At the DFT (PBEsol) level, the (10-11) face of Ru (ruthenium) (10.2 Å thick) shows an electronic density of states near the Fermi level (within about 0.2 eV) of 1.048 states/eV per atom.

According to BLYP, Ag4Al(101) (space group I4/m, No. 87) (10.2 Å thick) (remark: doubtful) has an electronic density of states near the Fermi level (within about 0.2 eV) of 0.347 states/eV per atom.